Gd1 Si1 Zn1 (#109) / DFT (r2SCAN) / computed VBM–CBM gap 0.00 eV
Cl1 Te2 (#12) / r2SCAN+rVV10 / enthalpy of formation -0.31 eV/atom
Ge4 Mn6 Sb2 Sc1 (#191) / DFT (r2SCAN) / average volume per atom 16.1 A^3/atom
Fe2TiSi (Fm-3m), compare: mixture / RPBE / V_0 (RPBE) 11.74 A^3/atom / energy of formation E_f at the RPBE level -0.629 eV/atom
Ba2 Mo1 O6 W1 (#225), spin-unpolarized / DFT (r2SCAN) / enthalpy of formation -2.62 eV/atom
Fe1 O4 Sc1 Sr1 (#12) / r2SCAN+U / computed smallest direct band-gap energy E_g,dir 2.30 eV
Cs2KCrCl6 (Fm-3m) / r2SCAN+U / enthalpy of formation -1.99 eV/atom
Ba3Er4O9 (R3) / DFT (r2SCAN) / ρ_calc 7.69 g/cm3 / decomposition energy (negative if stable) -1 meV atom⁻¹